Simulation summary

According to SevenNet-0 (machine-learned potential), WCrSi4C6 in P3m1 has a lowest ω_opt(Γ) (< 0 if imaginary) of 61.83 cm^-1.

At the MS0 level, Ti5Mg2 in C2/m shows a density of electronic states g(E) within roughly 0.2 eV on either side of the Fermi level of 1.247 states/eV per atom.